DFT results

r2SCAN meta-GGA run on PdCuAg [#12] finished: colour CIELAB (L*) = 81, colour CIELAB (a*) = 2, colour CIELAB (b*) = 7, colour CIELAB (C*) = 7
r2SCAN meta-GGA run on Y₄Ir₂Ga [#166] finished: colour CIELAB (L*) = 71, colour CIELAB (a*) = -1, colour CIELAB (b*) = 5, colour CIELAB (C*) = 5
r2SCAN meta-GGA run on ScMnCoGe₂ [#119] finished: colour CIELAB (L*) = 75, colour CIELAB (a*) = 0.00, colour CIELAB (b*) = 3, colour CIELAB (C*) = 3
r2SCAN meta-GGA run on HfPt₅ [#65] finished: colour CIELAB (L*) = 80, colour CIELAB (a*) = -1, colour CIELAB (b*) = 0.00, colour CIELAB (C*) = 1
r2SCAN meta-GGA run on La₂Ni₄Al₅ [#69] finished: colour CIELAB (L*) = 77, colour CIELAB (a*) = -1, colour CIELAB (b*) = 2, colour CIELAB (C*) = 2
r2SCAN meta-GGA run on AgCo₂Se₄ [#227] finished: colour CIELAB (L*) = 73, colour CIELAB (a*) = -2, colour CIELAB (b*) = 4, colour CIELAB (C*) = 4
r2SCAN meta-GGA run on Sc₂ZnGa₂ [#127] finished: colour CIELAB (L*) = 77, colour CIELAB (a*) = 1, colour CIELAB (b*) = 0.00, colour CIELAB (C*) = 1
r2SCAN meta-GGA run on La₄MgAg₃ [#47] finished: colour CIELAB (L*) = 79, colour CIELAB (a*) = -5, colour CIELAB (b*) = 7, colour CIELAB (C*) = 9
r2SCAN meta-GGA run on Y₄PdZn₂Al [#166] finished: colour CIELAB (L*) = 74, colour CIELAB (a*) = 1, colour CIELAB (b*) = 0.00, colour CIELAB (C*) = 1
r2SCAN meta-GGA run on BaMg₅Si₂ [#71] finished: colour CIELAB (L*) = 79, colour CIELAB (a*) = 0.00, colour CIELAB (b*) = -3, colour CIELAB (C*) = 3
r²SCAN+rVV10 run on Y₈AsTe₃S₃ [#166] finished: colour CIELAB (L*) = 69, colour CIELAB (a*) = 3, colour CIELAB (b*) = 16, colour CIELAB (C*) = 16
r2SCAN meta-GGA run on CrMn₂Ir [#123] finished: colour CIELAB (L*) = 77, colour CIELAB (a*) = 0.00, colour CIELAB (b*) = 1, colour CIELAB (C*) = 1
r2SCAN meta-GGA run on Ra [#229] finished: colour CIELAB (L*) = 84, colour CIELAB (a*) = -8, colour CIELAB (b*) = 3, colour CIELAB (C*) = 8
r2SCAN meta-GGA run on Mg₂InSn₃ [#65] finished: colour CIELAB (L*) = 91, colour CIELAB (a*) = 3, colour CIELAB (b*) = 1, colour CIELAB (C*) = 3
r2SCAN meta-GGA run on CaPt5 [P6/mmm] finished: colour CIELAB (L*) = 84, colour CIELAB (a*) = 0.00, colour CIELAB (b*) = 4, colour CIELAB (C*) = 4
r2SCAN meta-GGA run on Ca₃Ag₄Si₄ [#71] finished: colour CIELAB (L*) = 71, colour CIELAB (a*) = 1, colour CIELAB (b*) = 4, colour CIELAB (C*) = 4
r2SCAN meta-GGA run on Mg₃Pd₂In₂ [#166] finished: colour CIELAB (L*) = 82, colour CIELAB (a*) = -2, colour CIELAB (b*) = 1, colour CIELAB (C*) = 2
r2SCAN meta-GGA run on Mn₂Pd₄GaSn [#166] finished: colour CIELAB (L*) = 72, colour CIELAB (a*) = 9, colour CIELAB (b*) = 9, colour CIELAB (C*) = 13
r2SCAN meta-GGA run on Nb₂NiSi₂ [#71] finished: colour CIELAB (L*) = 75, colour CIELAB (a*) = 2, colour CIELAB (b*) = 0.00, colour CIELAB (C*) = 2
r²SCAN+rVV10 run on AgTe₂ [#58] finished: colour CIELAB (L*) = 67, colour CIELAB (a*) = -2, colour CIELAB (b*) = -2, colour CIELAB (C*) = 3
r2SCAN meta-GGA run on SrAuGa [#194] finished: colour CIELAB (L*) = 82, colour CIELAB (a*) = 1, colour CIELAB (b*) = 4, colour CIELAB (C*) = 4
r2SCAN meta-GGA run on Ba2Rh2Cu [Immm] finished: colour CIELAB (L*) = 75, colour CIELAB (a*) = 1, colour CIELAB (b*) = 2, colour CIELAB (C*) = 2
r2SCAN meta-GGA run on HfZr₂Co₂ [#127] finished: colour CIELAB (L*) = 81, colour CIELAB (a*) = 0.00, colour CIELAB (b*) = 1, colour CIELAB (C*) = 1
r2SCAN meta-GGA run on Cu₃BSe₄ [#121] finished: colour CIELAB (L*) = 43, colour CIELAB (a*) = 44, colour CIELAB (b*) = 11, colour CIELAB (C*) = 45